First-principles data

At the SevenNet-l3i5 (machine-learned potential) level, ordered Mg0.2Hg0.8O (space group I4/m) shows a Voigt–Reuss–Hill shear modulus of 24.06 GPa, an aggregate Young's modulus Y (VRH) of 65.87 GPa, a stiffness matrix element C11 of 92.62 GPa, a stiffness matrix element C12 of 60.50 GPa, a stiffness matrix element C13 of 103.7 GPa and a stiffness matrix element C33 of 196.7 GPa.
At the PET-OMat-S+D3(BJ) (machine-learned potential) level, Pt2La2IBr (space group C2/m) shows a Voigt–Reuss–Hill shear modulus of 10.92 GPa, an aggregate Young's modulus Y (VRH) of 29.31 GPa, a maximum zone-centre phonon frequency ω_max of the modelled cell of 171.4 1/cm, a mixing enthalpy with respect to P-3m1 LaPtI and P-3m1 LaPtBr of 1.733 meV/atom and a νH of 0.343.